Calculated properties

Calculations on In2GaAlO6 (Cm) (-1% biaxial strain in the (001) plane) with LAK yield a hole mass (harmonic mean over directions) of 2.322 m_e.
Calculations on LiBiZr<sub>2</sub>O<sub>6</sub> (P4/mmm) with PBEsol (remark: doubtful) yield a hole mass (harmonic mean over directions) of 1.641 m_e.
With r2SCAN, we obtain for HfSn<sub>2</sub>GeO<sub>8</sub> (Cmm2) (+1.5% uniaxial deformation along [100]) a hole mass (harmonic mean over directions) of 1.589 m_e.
With WC, we obtain for Ga3PAs2 (Imm2) a hole mass (harmonic mean over directions) of 0.128 m_e.
With LDA, we obtain for a sheet of InS (in-plane uniaxial ε = +3.2%, ⊥ shortest lattice translation) (remark: doubtful) a hole mass (harmonic mean over directions) of 3.437 m_e.
Calculations on a sheet of InGaSSe (ε<sub>biax</sub> = -1% in plane) with LDA yield a hole mass (harmonic mean over directions) of 0.260 m_e, an energy relative to the unstrained cell of 1.671 meV/atom and a mean in-plane stress, positive in tension of -0.906 N/m.
With PBE, we obtain for YSc<sub>2</sub>InN<sub>4</sub> (P2/m) (+0.5% uniaxial deformation along [001]) a hole mass (harmonic mean over directions) of 0.408 m_e, an energy relative to the unstrained cell of 0.265 meV/atom and a uniaxial stress, positive in tension of 1.450 GPa.
Calculations on realgar (AsS) (+5.4% [010]/[001] shear strain) with r2SCAN+D3(BJ) yield a hole mass (harmonic mean over directions) of 1.212 m_e, an energy relative to the unstrained cell of 2.949 meV/atom and a shear stress of 0.698 GPa.